Simulation summary

antipolar orthorhombic (Pbca) ZrO2 with La on 12.5% of the cation sites and compensating vacancies on 3.12% of the O sites, clamped to the polar phase's (001) plane at +2% biaxial strain, in its own lowest orientation, one quasi-random Zr28La4O62 cell
functional: r²SCAN+rVV10
remark: not checked against measurements; the polar phase is strongly distorted
energy referenced to the polar Pca21 film: -14.4 meV per formula unit

luzonite-type Ga0.75Al0.25As, scandium dopant on a gallium site (Sc_Ga), ordered alloy, elemental reference states for all atomic chemical potentials
functional: r²SCAN with HSE06 band edges
remark: not checked against measurements
defect formation energy at mid-gap: -0.71 eV
equilibrium charge state for a mid-gap Fermi level: 0.00 e

α-quartz SiO2(0001) with 9.7 F per nm², etch step (*O)SiF3 + H2O(g) → *OH + SiF3(OH)(g) (H2O breaking the last Si-O back bond; once the site has reacted with 1 HF), 1.44 nm² cell
functional: HSE06-D3(BJ)//r²SCAN+rVV10
remark: r2SCAN+rVV10 missed its lab check on barriers
activation energy E_a with respect to the adsorbed reactant state: 1.17 eV
ΔE_TS vs. isolated reactants: 0.89 eV
E_a,rev (from adsorbed products): 1.19 eV

hydroxylated α-Al2O3(0001), with 15.3 bridging OH per nm², Cl atom (in Cl3Ta; bonded to Ta; accepting an H bond from O; one of 2 alike) of the adsorbed product of the step O-H* + O-TaCl4* → (O)2TaCl3* + HCl (earlier: TaCl5 binds at O-H and loses Cl as HCl), coverage 0.73 per nm²
functional: r²SCAN ΔSCF on r²SCAN+rVV10 geometries
remark: not checked against measurements; the product may have lower forms
ΔBE Cl 2p3/2 vs. gaseous TaCl5 reference averaged over 5 Cl atoms bonded to Ta: -3.37 eV
Cl 2p3/2 CLS, initial-state component, relative to Cl bonded to Ta in TaCl5(g), 5-atom mean: -2.69 eV
screening-induced part of the Cl 2p3/2 core-level shift relative to the average of 5 Cl atoms bonded to Ta in free TaCl5 molecules: -0.68 eV

polar orthorhombic ZrO2 whose cation sites are 3.12% La and 3.12% Sc, with 1.56% of the O sites vacant to compensate, at zero stress, one Zr30LaScO63 SQS realization, spatially uniform switching, roles of polar and spacer layers exchanged
functional: r²SCAN+rVV10
remark: not checked against measurements
polarization switching barrier: 40.0 meV per formula unit
energy of the switched state referenced to the as-built state, dopants staying on the same sites: 17.5 meV per formula unit
half the switched polarization along c: 48.1 μC cm⁻²

amorphous oxide with a metal composition of In:Ga:Zn = 3:2:1, O atom (of those within 4 Å) whose 1s level changes most at an O vacancy (charge 0)
functional: LAK with a full core hole on r²SCAN geometries
remark: such values missed their lab check; a learned potential made the glass; some sites may ionize in a larger cell; some sites aren't minima in HSE06; some sites include a lasting rearrangement of the glass
spread (1 s.d.) of the shift in the centre of gravity of the O K-edge absorption among 32 sites: 0.23 eV
defect-induced shift of the O K-edge XANES centroid for the same atom (mean of the 7 sites with 2 In + 1 Ga coordination): 0.04 eV
O K-edge XANES centre-of-gravity shift relative to the defect-free host at the same atom, averaged over the 3 sites coordinated by 3 In: -0.06 eV
O K-edge XAS centroid shift versus the same atom in the defect-free cell, averaged over 7 sites with 1 In, 1 Ga and 1 Zn neighbours: -0.01 eV

Ge(111) with a full monolayer of atomic H in atop positions, ordered monolayer of the alkene C6H12 (Ge-H* + R-CH=CH2 → Ge-CH2CH2R*, R = butyl)
functional: BEEF-vdW on rev-vdW-DF2 geometries
remark: not checked against measurements; a small difference, which magnifies errors
ΔE per added molecule (3.61 → 4.81 molecules/nm², ΔE < 0 favorable): -1.2 eV

single quintuple layer of Al2S2Se in the α-In2Se3 type with S-Al-Se-Al-S atomic sheets from the bottom, relaxed from a polar starting structure with the fourfold-coordinated metal at the bottom and the sixfold-coordinated one on top
functional: LDA
remark: not checked against measurements; another form is lower than the polar one
lattice parameter: 3.577 Å
thickness between the outermost atomic planes: 5.99 Å
out-of-plane offset of the central anion from the metals' mean height, positive upward: 0.345 Å
perpendicular 2D polarization P_⊥ (positive from bottom to top): -17.75 pC/m
electrostatic potential step ΔV (upper minus lower vacuum): -2.005 V

cubic diamond (C), substitutional rhenium (Re_C), total magnetic moment 2 μB for q = +1 and 1 μB for q = 0
functional: HISS
mass-weighted atomic displacement between the relaxed +1 and 0 charge states: 0.19 amu^½ Å
largest shift in atomic position between the relaxed +1 and 0 charge states: 0.01 Å

thermal Ir ALD (precursor: Ir(COD)Cp, reactant: O2, substrate: Ir(100)), doses: 10 Pa for 2 s then 100 Pa for 10 s, with 5 s purges, cod: 1,5-cyclooctadiene
functional: a mean-field microkinetic model on optB88-vdW//rev-vdW-DF2 (worse than guessing on published processes)
remark: this model missed its lab check; the model has no sink for the precursor's carbon, so any that stays limits growth; etching; that may be false, as this functional puts deposition too far uphill; the outcome rests on a by-product's vapour pressure, which is very unsure; etching may be this functional's error
net Ir loading per cycle at T = 400 °C: -0.15 atoms/nm²

hexagonal Os [P63/mmc, #194], interstitial nitrogen (N_i), lowest-energy site, N coordinated by 4 Os
functional: r²SCAN
remark: rough, from a coarse k-mesh
defect relaxation volume: 10.6 Å³

a-In-Zn-O (cation ratio In:Zn = 1:2), O atom (bonded to 2 In and 2 Zn; 3.94 Å from the defect) (the lower in coupling of 2 such) at an O vacancy holding two H (charge +2; as one H on metal and a hydroxyl; the missing O was bonded to 2 In and 2 Zn; nearest metals In at 2.1 Å, Zn at 2.1 Å, Zn at 2.4 Å, In at 2.8 Å and Zn at 3.0 Å)
functional: HSE06 on r²SCAN geometries
remark: such values missed their lab check; a learned potential made the glass
¹⁷O QCC (C_Q): -2.41 MHz

dissociation of adsorbed MoOCl4 into adsorbed MoCl4 and O on CO-precovered Mo(110) (10.7 CO per nm²), supercell area of 1.12 nm²
functional: optB88-vdW//rev-vdW-DF2
remark: the same calculation in rev-vdW-DF2 missed its lab check on clean surfaces' barriers; a pose with a barely broken bond is lower; an adsorbed state may be short-lived; it may split as it lands; the layer rearranges into a higher form than its reference, and a lower one may exist; only an estimate, as no saddle converged
transition-state energy relative to the adsorbed reactant: 0.28 eV

Mo_3 supported on non-terminated Si(100) with a p(2×2) buckled-dimer structure, lowest-energy geometry found, no chemical reaction with the support
functional: PBEsol
remark: the same calculation in r2SCAN+rVV10 missed its lab check; may include a change of the surface itself; an atom lies within the surface; the intact adatom is only metastable; rests on an intact structure that is metastable against reacting with the surface
binding energy per atom relative to isolated adatoms (positive = bound): 0.13 eV
detachment energy of one atom to an isolated adatom: 0.58 eV

BaF2 bulk [Fm-3m], etch reaction BaF2(s) + 2 PMe3(g) → BaF2(PMe3)2(g)
functional: ωB97M-V//r²SCAN+rVV10
remark: only r2SCAN+rVV10 has a lab check's verdict
energy of the overall reaction per atom removed: 2.96 eV

the reaction Ni(tmeda)Cl2(g) + 1/2 CH3OH(g) → Ni(s) + tmeda(g) + 1/2 CO(g) + 2 HCl(g), tmeda: tetramethylethylenediamine
functional: CCSD(T) with measured sublimation enthalpies
reaction enthalpy ΔH at T = 298 K: 1.96 eV